crystal & symmetry & system & functional & result & experiment \\
\hline
Li$_2$AuTaSe$_2$S$_2$ & Fmm2, orthorhombic & - & GGA-PBEsol & atomic volume 22.7 Å³ per atom & - \\
BaAl$_2$Sn$_2$O$_8$ & P$\bar{3}$, trigonal & - & r²SCAN & formation energy per atom -2.53 eV atom⁻¹ & - \\
Pd$_3$Cd & Pm$\bar{3}$m, cubic & - & LAK & atomic volume 17.5 Å³ per atom & - \\
carbonyl sulfide (COS) & R3m, rhombohedral & at 1.5 GPa & rVV10 & computed VBM–CBM gap 4.18 eV & - \\
AlAsSiS & P3m1 & - & rMGGAC & hole effective mass (harmonic mean over directions) 0.632 m_e; median optical transition energy E$_{med}$ 5.699 eV & - \\
Pb$_3$Cd$_2$Se$_5$ & R$\bar{3}$m, rhombohedral & under uniaxial strain of -1% in the [11$\bar{2}$0] direction & HSE & computed VBM–CBM gap 0.86 eV & - \\
CSi$_5$ & R32, rhombohedral & +1% biaxial strain parallel to (0001) & PBEsol0 & computed minimum direct band gap 2.374 eV & - \\
LaMn$_2$SiN & Cmcm, orthorhombic & under uniaxial strain of +0.75% in the [100] direction & r²SCAN & d$_{max}$ from N to its first coordination shell 1.923 Å; average Poisson strain -0.196 % & - \\
cubic cadmium sulfide & F$\bar{4}$3m, cubic & under uniaxial strain of +2% in the [110] direction & DFT-LDA & computed minimum direct band gap 0.884 eV & unstrained CdS (sphalerite, F-43m): band gap = 2.4 eV \\
Ba$_3$Bi$_2$Se$_7$ & I4/mmm, tetragonal & - & r²SCAN & crystal density 5.736 g/cm^3; mean nearest-neighbour distance 2.896 Å; cell parameter a 5.442 Å; lattice parameter c 27.03 Å; Se-site bond distance averaged over the first neighbor shell 2.771 Å & - \\
Au$_2$GeSe$_3$ & Cc, monoclinic & - & GGA-PBEsol & atomic volume 23.7 Å³ per atom & - \\
Ag3Cu2NiSb2 & R3m & - & SevenNet-l3i5 (machine-learned potential) & atomic volume 17.3 Å³ per atom & - \\